First-principles data

wurtzite AlN with In on 25% of the cation sites, with the dopants filling whole columns along c, stress-free, Al36In12N48 cell, uniform polarization reversal through the layered hexagonal structure by PBEsol (remark: the same calculation in r2SCAN+rVV10 missed its lab check; real films switch at far lower fields) => intrinsic coercive field from the maximum slope of the switching path, forward 35.9 MV/cm, E_c,int from the path's maximum slope, backward direction 36.0 MV/cm
wurtzite-phase ZnO, (0001) film at -3% biaxial strain, uniform polarization reversal through the layered hexagonal structure by r2SCAN (remark: the same calculation in r2SCAN+rVV10 missed its lab check; real films switch at far lower fields) => intrinsic coercive field from the maximum slope of the switching path, forward 47.4 MV/cm, E_c,int from the path's maximum slope, backward direction 47.4 MV/cm
HfO2:Ca (Pca2₁, 3.12% cation-site substitution, 1.56% of O sites vacant for charge balance), (111) film at +3% biaxial strain, one quasi-random Hf31CaO63 cell, uniform polarization reversal through the tetragonal structure by r²SCAN+rVV10 (remark: this method missed its lab check; the tetragonal structure is no minimum here, so the path may pass by others; real films switch at far lower fields) => intrinsic coercive field from the maximum slope of the switching path, forward 8.5 MV/cm, E_c,int from the path's maximum slope, backward direction 11.4 MV/cm
polar orthorhombic (Pca21) ZrO2 with Ce on 6.25% of the cation sites, (111) film at -3% biaxial strain, one quasi-random Zr30Ce2O64 cell, uniform polarization reversal through the tetragonal structure by PBEsol (remark: the same calculation in r2SCAN+rVV10 missed its lab check; real films switch at far lower fields) => intrinsic coercive field from the maximum slope of the switching path, forward 11.1 MV/cm, E_c,int from the path's maximum slope, backward direction 8.0 MV/cm
polar o-HfO2 with 3.12% of the cations replaced by Ce, stress-free, one quasi-random Hf31CeO64 cell, uniform polarization reversal with oxygen crossing the cation planes, through Pbcm by LDA (remark: the same calculation in r2SCAN+rVV10 missed its lab check; real films switch at far lower fields) => intrinsic coercive field from the maximum slope of the switching path, forward 17.8 MV/cm, E_c,int from the path's maximum slope, backward direction 17.8 MV/cm
B-doped wurtzite AlN with B on 4.17% of cation sites, (0001) film at +1% biaxial strain, one quasi-random Al46B2N48 cell, uniform polarization reversal through the layered hexagonal structure by LDA (remark: the same calculation in r2SCAN+rVV10 missed its lab check; real films switch at far lower fields) => intrinsic coercive field from the maximum slope of the switching path, forward 32.6 MV/cm, E_c,int from the path's maximum slope, backward direction 32.5 MV/cm
polar o-HfO2 with 6.25% of the cations replaced by Ce, (001) film at -3% biaxial strain, one quasi-random Hf30Ce2O64 cell, uniform polarization reversal with the polar and spacer layers swapping roles by r²SCAN+rVV10 (remark: this method missed its lab check; real films switch at far lower fields) => intrinsic coercive field from the maximum slope of the switching path, forward 18.5 MV/cm, E_c,int from the path's maximum slope, backward direction 18.5 MV/cm
ZrO2:Sc (Pca2₁, 6.25% cation-site substitution, 1.56% of O sites vacant for charge balance), (111) film at -1% biaxial strain, one quasi-random Zr30Sc2O63 cell, uniform polarization reversal with the polar and spacer layers swapping roles by r2SCAN (remark: the same calculation in r2SCAN+rVV10 missed its lab check; real films switch at far lower fields) => intrinsic coercive field from the maximum slope of the switching path, forward 8.4 MV/cm, E_c,int from the path's maximum slope, backward direction 7.0 MV/cm
Lu-doped wurtzite AlN with Lu on 33.3% of cation sites, (0001) film at -2% biaxial strain, one quasi-random Al32Lu16N48 cell, uniform polarization reversal through the layered hexagonal structure by PBEsol (remark: the same calculation in r2SCAN+rVV10 missed its lab check; real films switch at far lower fields) => intrinsic coercive field from the maximum slope of the switching path, forward 34.0 MV/cm, E_c,int from the path's maximum slope, backward direction 34.1 MV/cm
polar orthorhombic (Pca21) HfO2, (011) film at +3% biaxial strain, uniform polarization reversal with oxygen crossing the cation planes, through Pbcm by r2SCAN (remark: the same calculation in r2SCAN+rVV10 missed its lab check; real films switch at far lower fields) => intrinsic coercive field from the maximum slope of the switching path, forward 16.5 MV/cm, E_c,int from the path's maximum slope, backward direction 16.5 MV/cm
polar orthorhombic (Pca21) HfO2 with Mg on 3.12% of the cation sites and compensating vacancies on 1.56% of the O sites, (111) film at -2% biaxial strain, one quasi-random Hf31MgO63 cell, uniform polarization reversal with the polar and spacer layers swapping roles by LDA (remark: the same calculation in r2SCAN+rVV10 missed its lab check; real films switch at far lower fields) => intrinsic coercive field from the maximum slope of the switching path, forward 14.0 MV/cm, E_c,int from the path's maximum slope, backward direction 9.3 MV/cm
HfO2:Bi (Pca2₁, 6.25% cation-site substitution, 1.56% of O sites vacant for charge balance), stress-free, one quasi-random Hf30Bi2O63 cell, uniform polarization reversal with the polar and spacer layers swapping roles by r2SCAN (remark: the same calculation in r2SCAN+rVV10 missed its lab check; real films switch at far lower fields) => intrinsic coercive field from the maximum slope of the switching path, forward 13.0 MV/cm, E_c,int from the path's maximum slope, backward direction 8.6 MV/cm